Calculated properties

- Cu3 P1 Sb1 in P3m1, trigonal, external pressure of 2 GPa: DFT (PBEsol) volume 16 Å^3/atom
- Ba2 Cu1 Mn2 O5 in Cmmm, orthorhombic: PBE+U a-axis lattice constant 3.954 Å, b 22.93 Å, lattice constant c 3.675 Å
- Al2 Ga3 In1 N6 in P31m, trigonal: LAK volume 12 Å^3/atom
- wurtzite aluminum antimonide in P6_3mc, hexagonal, (10-10) in-plane biaxial strain of -0.75%: DFT (PBE) theoretical electronic band gap 0.9 eV; vs observed: unstrained AlSb (zincblende, F-43m): band gap 1.63 eV
- C1 Fe1 Ge1 Mn2 in P4/mmm, tetragonal, constrained to the FeMn2CSn lattice: DFT (PBEsol) magnetization M 0.7 μB per atom
- HfZrTiN3 in Imm2, +1.5% biaxial strain in the (001) plane: TPSS N(E) within ~0.2 eV of EF 0.385 states/eV per atom
- Li2AuBi in F-43m: rSCAN N(E) within ~0.2 eV of EF 0.103 states/eV per atom
- Te8 W1 Zr1 in P422, tetragonal: DFT (PBEsol) volume 29 Å^3/atom
- Mo1 Re2 Ti1 in Fm-3m, cubic, (110) in-plane biaxial strain of -2%: DFT (PBEsol) N(E) within ~0.2 eV of EF 0.392 states/eV per atom, average band velocity magnitude at EF 4.163 10⁵ m/s, E_strain 21.20 meV/atom, avg. in-plane stress (+ = tension) -11.62 GPa
- Sb4 Se3 Te3 in Pmn2_1, orthorhombic, (010) in-plane biaxial strain of +1%: PET-MAD-S 1.6+D3(BJ) (machine-learned potential) E_strain 0.882 meV/atom, avg. in-plane stress (+ = tension) 0.480 GPa
- Ge3 Pb2 Sn1 in I-4m2, tetragonal: MACE-MPA-0 (machine-learned potential) E_f 0.2 eV atom⁻¹
- As1 Na1 in P2_12_12_1, orthorhombic: DFT (PBEsol) average electron effective mass 0.30 mₑ
- C1 Hf1 N1 Zr1 in P4/mmm, tetragonal: DFT (PBEsol) a-axis lattice constant 3.239 Å, lattice constant c 4.580 Å, mass per unit volume 10.22 g cm⁻³, average nearest-neighbor distance ⟨dNN⟩ 2.290 Å
- N8 Si3 Zr3 in R3, rhombohedral, (0001) in-plane biaxial strain of -4.5%, no out-of-plane cell relaxation: DFT (PBEsol) hole effective mass (harmonic mean over directions) 1.552 mₑ, E_strain 65.39 meV/atom, avg. in-plane stress (+ = tension) -22.07 GPa
- Ge1 O4 Si1 in P6_3mc, hexagonal: r2SCAN meta-GGA volume 19 Å^3/atom
- Cs1 K2 O8 Sc1 V2 in P-3m1, trigonal: revPBE theoretical electronic band gap 3.1 eV
- L12 PtNi3 in Pm-3m, cubic: DFT (PBE) elastic tensor component C44 122.7 GPa, maximum local spin moment 0.729 Bohr magnetons
- AuI, sheet: DFT-LDA (remark: doubtful: it relaxed to a cell whose proportions differ from the given one's by over 8%) VBM depth below vacuum 4.8 eV
- Fe4 Mn1 in I4/mmm, tetragonal, (001) in-plane biaxial strain of -2%: SCAN theoretical electronic band gap 0.0 eV
- Co2 Mo1 Si2 V1 in Pmn2_1, orthorhombic, (001) in-plane biaxial strain of +1.5%, no out-of-plane cell relaxation: DFT (PBEsol) theoretical electronic band gap 0.0 eV
- C1 Ni2 P2 Y1 in I4/mmm, tetragonal: DFT (PBE) volume 14 Å^3/atom
- Co2 Pt1 Ru1 Si8 in R3m, rhombohedral, (0001) in-plane biaxial strain of -3%, no out-of-plane cell relaxation: DFT (PBE) N(E) within ~0.4 eV of EF 0.320 states/eV per atom, E_strain 30.86 meV/atom, avg. in-plane stress (+ = tension) -12.38 GPa
- anti-K2NiF4-type Sr4Sb2O: MACE-MPA-0+D3(BJ) (machine-learned potential) bulk modulus K 44 GPa
- hafnium titanate (HfTiO4) in Pmmm, orthorhombic, under uniaxial strain of -1.2% in the [100] direction: DFT (PBEsol) theoretical smallest valence-to-conduction band gap at the same k-point 1.929 eV